First-principles data

We ran r2SCAN on the F_N–V_Ga complex in wurtzite gallium nitride (in its lowest form at each charge) (remark: not checked against measurements) and found that its relaxation volume (charge 0) is 4.0 Å³, its slope of the formation energy with tensile biaxial strain in the (001) plane (charge 0) is -73 meV/%, its slope of the formation energy with tensile strain under uniaxial stress along [100] (charge 0, minimum over orientations) is -38 meV/% and its slope of the formation energy with tensile strain under uniaxial stress along [100] (charge 0, maximum over orientations) is -3 meV/%.
When interstitial O atom in the vicinity of the a-ZrO2/a-Al2O3 interface (5.1 Å into the amorphous Al2O3 from interface 2, bonded to 2 O at charge +2, bonded to 3 Al at charge -2) is calculated with HISS (remark: one site in one model; a metastable level in HSE06; the defect moves or rebonds away from this site; its depth differs with its charge; the same calculation in HSE06 missed its lab check), the transition level above valence band of amorphous ZrO2 (+1/0) is 1.48 eV.
When H_i defect in amorphous In-W oxide, cation ratio In:W = 14:1 (mean over samples, Fermi level at the conduction band minimum, against ½H2) is calculated with HSE06 (remark: a learned potential made the glass; the activation energy is too high, to judge by measurements on In-Ga-Zn oxides), the lowest formation energy plus long-range migration barrier (charge +1) is -0.16 eV.
We ran r²SCAN ΔSCF on a Ga atom (with a share of the trapped electrons; neighbours O at 1.86, 1.87 and 1.93 Å; nearest metal Ga at 2.47 Å; 1.64 Å from the defect) at an O vacancy holding one H (charge -1; as H on metal; the missing O was bonded to 1 In, 2 Ga and 1 Zn; nearest metals Ga at 1.6 Å, Ga at 1.8 Å, Zn at 2.5 Å, In at 2.8 Å and Ga at 3.3 Å) in a-In–Ga–Zn–O with cation ratio In:Ga:Zn = 2:3:1 (remark: not checked against measurements; a learned potential made the glass; metals trap two of the electrons, and in HSE06 such forms are almost never as stable as charge +1; without the cell's charged background, about 0.2 eV higher per unit of positive charge) and found that its core-level Ga 2p binding-energy shift (relative to its element's mean in the defect-free film) is -0.21 eV.
When interstitial Rh in 4H-SiC (P63mc) (4H polytype, charge 0, spin 1/2, about C1 symmetry, nucleus: C with 4 Si at 1.81 to 2.03 Å and 1 Rh at 2.18 Å, 3.34 Å from the atom with the most spin) is calculated with HSE06, the isotropic ¹³C hyperfine coupling a is 2.44 MHz, the axial ¹³C hyperfine coupling b (A∥ = a + 2b) is 3.70 MHz, the net spin on the atom (in its Voronoi cell) is 0.035 electrons, the net s spin on the atom (in its PAW sphere) is 0.001 electrons and the net p spin on the atom (in its PAW sphere) is 0.018 electrons.
We ran rev-vdW-DF2 on CH3C(O)CHC(CH2)O(ads) → CH2C(O)CHC(CH2)O(ads) + H(ads) on RuAl(110) with mixed Al/Ru termination (remark: not checked against measurements) and found that its reaction energy (each species adsorbed separately) is -0.16 eV.
We ran RPBE//rev-vdW-DF2 on cyclo[C(CH2CH3)CH2CH2CHCH](ads) on NiAl(100), Al-terminated (remark: the same calculation in rev-vdW-DF2 missed its lab check) and found that its formation energy (against CH4(g) and H2(g)) is 6.60 eV.
When an intermediate in the gas-phase ligand-exchange reaction TiHF3 + AlH3 → TiH2F2 + AlH2F (singlet, with both the old and the new bonds) is calculated with PBE0-D3(BJ)//ωB97X-D3(BJ) (remark: not checked against measurements), the enthalpy at 298 K relative to the separated reactants is -111.7 kJ/mol.
We ran r²SCAN+rVV10//rev-vdW-DF2 on COOH adsorbed on Ru(10-15) precovered with 1.8 (EtCp) per nm² (1.69 nm² cell) (remark: the same calculation in rev-vdW-DF2 missed its lab check on clean surfaces; the clean surface's cell may differ in width) and found that its change in adsorption energy from the clean surface (positive if weaker) is -0.11 eV.
We ran r2SCAN on the C_O–Sc_Hf complex in baddeleyite-type hafnia (charge +1, at a 3-fold site of O, C1 symmetry, atom: the defect's C, with 1 O, 1 Sc and 2 Hf as neighbours) (remark: the ground state's spin is unsure) and found that its on-site force constant (stiffest axis, with all other atoms held) is 43.3 eV/Å², its on-site force constant (middle axis, with all other atoms held) is 8.51 eV/Å² and its on-site force constant (softest axis, with all other atoms held) is 7.28 eV/Å².
We ran dielectric-dependent range-separated hybrid r²SCAN on F on As's site in free-standing monolayer arsenene (buckled honeycomb) (remark: depends on the cell's size; the same atoms are lower as another defect; such values missed their lab check) and found that its transition level above valence band (+1/0) is 0.21 eV, its transition level below conduction band (+1/0) is 2.88 eV and its transition level relative to the vacuum level (+1/0) is -6.09 eV.
When Cl on O's site in amorphous In-Zn oxide (In:Zn = 2:1) (at an O site originally bonded to In at 2.05 Å, In at 2.10 Å, In at 2.20 Å, In at 2.34 Å) is calculated with HSE06 (remark: a learned potential made the glass; not checked against measurements; one site in one model), the Fermi level, counted upwards from the conduction band minimum, at which the ion takes two electrons and parts into a neutral O vacancy and a distant ion (charge +1) is 0.75 eV.
When Al(C2H5)3 adsorbed on Al-terminated θ-CuAl2(001) precovered with 2.2 Me-amd per nm² (1.83 nm² cell, Me-amd: N,N'-dimethylacetamidinate) is calculated with r²SCAN+rVV10//rev-vdW-DF2 (remark: the same calculation in rev-vdW-DF2 missed its lab check on clean surfaces; the surface itself rearranges; the layer has a lower arrangement that the search missed; the clean surface's cell may differ in width), the change in adsorption energy from the clean surface (positive if weaker) is 0.07 eV.
We ran r2SCAN on a Zn atom (bonded to 4 O; 2.45 Å from the defect) at interstitial H (charge -1; as H on metal; nearest metals Ga at 1.6 Å, Zn at 2.4 Å, Ga at 2.8 Å, Zn at 2.9 Å and Ga at 3.0 Å) in a-In–Ga–Zn–O with cation ratio In:Ga:Zn = 1:4:1 (remark: not checked against measurements; a learned potential made the glass; usually not the lowest form at this charge; without the cell's charged background, about 0.2 eV higher per unit of positive charge; with the core hole its sign may differ) and found that its initial-state Zn 1s binding-energy shift (relative to its element's mean in the defect-free film) is 0.13 eV and its initial-state Zn 1s binding-energy shift (relative to the same atom without the defect) is 0.06 eV.
When the Ni_i defect in cubic Al3GaP4 (P-43m, cubic) (an ordered alloy) is calculated with HSE06 (remark: a lower state may be missing; less sure for a partly filled d or f shell; this method missed its lab check), the transition level above valence band (+1/0) is 1.10 eV and the transition level below conduction band (+1/0) is 1.20 eV.
When iridium at the Σ9 (114)[1-10] symmetric tilt grain boundary in bcc molybdenum (one solute atom per 0.84 nm²) is calculated with r2SCAN (remark: not checked against measurements), the free-surface segregation energy from a substitutional site in bulk Mo (negative if bound) (solute at its most stable site on either fracture surface) is -1.22 eV.